Calculated properties

At the r2SCAN+rVV10 level, fcc platinum(111) on a monoclinic aluminum niobate (20$\bar{1}$) substrate, coincidence cell 3 shows a shortest distance across of 2.04 Å and an interface dipole of 0.994 eV.